transition-state theory on HSE06-D3(BJ)//r²SCAN+rVV10 gives the reaction HfCl4 → HfCl3* + Cl* on a-SiO₂ (4.1 Si-CH₃/nm²) (A = 1.45 nm², P = 10 Pa) (remark: r2SCAN+rVV10 missed its lab check on sticking probabilities; an unconfirmed saddle; may include the release of crowding strain; one patch of a glass that a learned potential made; the slab may have a lower form; with estimated vibrations) a log10 of the rate constant of the reaction from the adsorbed state in s⁻¹ (250 °C) of -5.9.